Simulation summary

crystal & space group & functional & remark & ω_max(Γ) [cm⁻¹] \\
\hline
NaBiTi2O6 & #99 & DFT-PBEsol & without LO-TO splitting & 788 \\